DFT results

crystal; system; functional; nearest-neighbour H_ads–Mo_surf distance [Å]
H atom adsorbed on Mo(110) at an O precoverage of 9.1 nm⁻²; 1.75 nm² of surface per periodic cell; rev-vdW-DF2; 1.89